First-principles data

1. Ca2In4SO7 [R3m]: DFT (PBEsol) ε(0) 12
2. Cd3HgS4 [R3m]: DFT (PBEsol) (remark: without LO-TO splitting) highest optical phonon frequency at Γ 294 cm^-1
3. Li2YScSeS3 [Pm]: PET-OMat-S+D3(BJ) (machine-learned potential) V/N 19 Å3/atom
4. Ca6PtO8 [Fm-3m]: PET-OMat-S (machine-learned potential) (remark: without LO-TO splitting) highest optical phonon frequency at Γ 500 cm^-1
5. Sc3GaO [P63/mmc]: DFT-LDA E_f -1.7 eV per atom
6. KN3 [R-3m]: PET-OMat-S (machine-learned potential) VRH shear modulus G 4.75 GPa, VRH-averaged elastic modulus E 13.00 GPa, elastic tensor component C11 21.56 GPa, elastic tensor component C12 7.96 GPa, elastic tensor component C13 14.62 GPa, elastic tensor component C33 46.63 GPa
7. Ti3VGa2N2 [P3m1]: r2SCAN meta-GGA density of states within about 0.2 eV of the Fermi energy 0.512 states/eV per atom
8. K2CdSnS4 [I-4]: r2SCAN meta-GGA a 7.302 angstrom, cell parameter along the c axis 8.656 angstrom, D_calc 3.148 g/cm³, mean NN distance 2.622 angstrom, minimum first-shell coordination distance d_min of Cd 2.539 angstrom, maximum first-shell bond length around cadmium 2.539 angstrom; vs measured: K2CdSnS4 (monoclinic): density = 3.209 g/cm³ (X-ray density)
9. InMoO4F [C2/m]: r2SCAN meta-GGA E_f -2.2 eV per atom
10. YIn2S3 [P-3m1]: PET-OMat-S (machine-learned potential) V/N 25 Å3/atom
11. Rb2AuH5 [I4mm], (001) biaxial strain, ε = +2.4%: r2SCAN meta-GGA elastic strain energy 1.509 meV/atom, average in-plane stress (tensile positive) 0.501 GPa
12. InGa5P3As3 [P3m1]: DFT (PBEsol) theoretical band-gap energy 0.3 eV